{"compound": "platinum zinc antimonide Pt₆ZnSb", "space_group": "P4/mmm", "method": "TM", "density of states within about 0.2 eV of the Fermi energy [states/eV per atom]": 0.541}